[harmonic transition-state theory on optB88-vdW//rev-vdW-DF2] the reaction CH3CH* → CH3C* + H* on N-terminated ε-TaN(10-11) (remark: the same calculation in rev-vdW-DF2 missed its lab check on barriers): log10 of the forward rate constant in s⁻¹ (200 °C) = 10.0, log10 of the forward rate constant in s⁻¹ (300 °C) = 10.6, log10 of the forward rate constant in s⁻¹ (400 °C) = 11.0, log10 of the backward rate constant in s⁻¹ (300 °C, per site at unit coverages) = 3.2
[PBE0-D3(BJ) on r²SCAN+rVV10 geometries] a-SiO2 (1 OH per 6 Si, Si36O75H6 supercell), one HCl molecule, at the minimum-energy site of one simulation cell, centre 3.1 Å from the closest atom of the guest-free glass, closest contact H···O = 1.87 Å (remark: not checked against measurements; the glass is a bond-switching model): solution energy (from the free gas, negative if bound) = -0.43 eV
[r²SCAN ΔSCF on r²SCAN+rVV10 geometries] amorphous SiO2 bearing 4.1 silicon-bound CH3 groups per square nanometer, C atom (in C5H8O2; bonded to O and 3 C; C-O 1.42 Å, C-C 1.49 to 1.52 Å) of reacted acetylacetone (enol) (turned into C6H11O2 (with CH3 from the slab, on Si)), at a coverage of 0.69/nm² (remark: its lab check passed, but had no case like this; one small patch, and a learned potential made the glass; other products may be lower): core-level C 1s binding energy (from the vacuum level of the adsorbate-free surface, calibrated to one measured line) = 291.36 eV
[rev-vdW-DF2] Al/Mo(111) adlayer system with atomic Al, in-plane cell area 1.2 nm² (remark: not checked against measurements): mean formation energy per adsorbate (0.8 per nm², against Al(s)) = -1.38 eV, mean formation energy per adsorbate (5.8 per nm², against Al(s)) = -1.41 eV, mean formation energy per adsorbate (6.7 per nm², against Al(s)) = -1.36 eV, mean formation energy per adsorbate (8.3 per nm², against Al(s)) = -1.24 eV, mean formation energy per adsorbate (11.6 per nm², against Al(s)) = -1.05 eV, mean formation energy per adsorbate (14.1 per nm², against Al(s)) = -0.96 eV
[PBE0-D3(BJ)/SMD//B3LYP-D4] reaction of Br2 with SiH2(SiH3)2 in water to give HBr and SiHBr(SiH3)2, un-ionized molecules at 1 M in pure water, without explicit solvation (remark: checked against only a few measurements): Gibbs energy of reaction at 25 °C = -188.4 kJ/mol
[one-shot HSE06 on r²SCAN+rVV10 orbitals and geometries] a free-standing (-101) film of 8 cation layers cut from monoclinic (P21/c) ZrO2, with 3 HF taken up on each face per 35 Å² cell (remark: not checked against measurements; sensitive to the arrangement of H; the k-mesh can miss a band edge): electron affinity (from the bulk band edge, mean of both faces) = 3.39 eV
[LAK ΔSCF on r²SCAN geometries] amorphous 4:2:3 indium-gallium-zinc oxide, In atom (with a share of the trapped electrons; neighbours O at 2.13, 2.31, 2.35 and 2.35 Å; nearest metal Zn at 2.99 Å; 1.78 Å from the defect) at an O vacancy (charge 0; the missing O was bonded to 3 In and 1 Zn; nearest metals In at 1.8 Å, Zn at 1.8 Å, In at 2.5 Å, In at 3.1 Å and Zn at 3.6 Å) (remark: not checked against measurements; a learned potential made the glass): core-level In 3d binding-energy shift (relative to its element's mean in the defect-free film) = -0.19 eV
[RPBE//rev-vdW-DF2] elementary step AlH3I* + * → AlH3* + I* on Al3Ti(110) with Al termination: activation barrier from the adsorbed reactant = 0.25 eV
[r²SCAN+rVV10] polar orthorhombic (Pca21) Hf0.5Zr0.5O2 with Mn on 9.38% of the cation sites and compensating vacancies on 4.69% of the O sites, stress-free, one quasi-random Zr15Hf14Mn3O61 cell: mean Born effective charge of Mn = 2.47 e, mean Born effective charge of Hf = 5.16 e, mean Born effective charge of Zr = 5.30 e, mean Born effective charge of O = -2.61 e
[DFT-r2SCAN] InGaZnO4 quenched into the amorphous state at 3 K ps⁻¹, In atom (bonded to 6 O; 3.39 Å from the defect) at interstitial H (charge -1; as a hydroxyl; nearest metals In at 2.5 Å, Zn at 2.6 Å, In at 2.6 Å, Ga at 2.8 Å and Zn at 2.8 Å) (remark: such values missed their lab check, which had only other elements; a learned potential made the glass; it may ionize in a larger cell; metals trap two of the electrons, and in HSE06 such forms are almost never as stable as charge +1; the sign means little, as η is near 1): quadrupole coupling C_Q of ¹¹⁵In = -152 MHz, field-gradient asymmetry η = 0.91
[LAK] lanthanum gallium bromide (La3GaBr3) (space group Pm-3m), r2SCAN lattice parameters and atomic positions (remark: without dispersion, so weakly bound layers or chains may lie too far apart): product ρλ of resistivity and mean free path (constant mean free path) = 47.0 ×10⁻¹⁶ Ω m²
[rev-vdW-DF2//r²SCAN+rVV10] clean silicon (001) 2×1 surface under an equibiaxial in-plane strain of +3.0%, reaction SiHCl3(g) → SiHCl2* + Cl* (dissociative adsorption; the two halves go to the two atoms of one dimer) at whichever two nearby dimer atoms give the lowest path (bare Si and bare Si), A = 2.51 nm² per surface cell (remark: not checked against measurements): adsorption energy before reaction (negative if bound) = -0.38 eV, reaction energy (from the separated reactants to the product) = -2.33 eV